crystal  method  remark  log10 of the rate per molecule in s⁻¹ under 100 Pa of the co-reactant (200 °C)  log10 of the rate per molecule in s⁻¹ under 100 Pa of the co-reactant (300 °C)  log10 of the rate per molecule in s⁻¹ under 100 Pa of the co-reactant (400 °C)
gas-phase reaction Mg(OMe)2 + NH3 → Mg(NH2)(OMe) + MeOH  transition-state theory on PBE0-D3(BJ)  not checked against measurements; the saddle lies below the separated products; the reactants first form a complex; the barrier from the reactants' complex may be much higher  2.1  3.2  4.0